First-principles data

Within DFT (PBE), a 2D sheet of Cl3Y is found to have a calculated E_gap of 5.12 eV.